Simulation summary

rev-vdW-DF2 gives the reaction MoO2Br2* + Si* → MoO2Br* + SiBr* on Si-terminated Mo3Si(110) precovered with 11.8 O per nm² (in-plane cell area 1.35 nm²) (remark: the layer has a lower arrangement that the search missed; the surface itself rearranges; the layer rearranges into a higher form than its reference, and a lower one may exist; the barrier may be too low, as DFT didn't follow the whole path; DFT didn't follow the whole path) a breaking Mo-Br bond distance at the TS of 3.22 Å, a d(Br–Si) at the transition state for the incipient bond of 2.34 Å, a TS imaginary mode frequency with a frozen slab (absolute value) of 33 cm⁻¹, a Bader charge on the adsorbate in the transition state (net) of -0.72 e and a ΔE<sub>ZPE</sub>‡ for the forward reaction of -0.02 eV.
rev-vdW-DF2 gives MoO<sub>2</sub>Br<sub>2</sub>* → MoO<sub>2</sub>Br* + Br* on the Mo/Si-terminated (110) surface of tetragonal MoSi<sub>2</sub> (remark: it probably has a faster way to split) a breaking Mo-Br bond distance at the TS of 3.48 Å, a TS imaginary mode frequency with a frozen slab (absolute value) of 42 cm⁻¹, a Bader charge on the adsorbate in the transition state (net) of -1.55 e and a ΔE<sub>ZPE</sub>‡ for the forward reaction of -0.03 eV.
rev-vdW-DF2 gives MoO<sub>2</sub>Br<sub>2</sub>* → MoO<sub>2</sub>Br* + Br* on Mo(110) precovered with 14.3 Zn/nm² (in-plane cell area 1.12 nm²) a breaking Mo-Br bond distance at the TS of 3.17 Å and a Bader charge on the adsorbate in the transition state (net) of -0.94 e.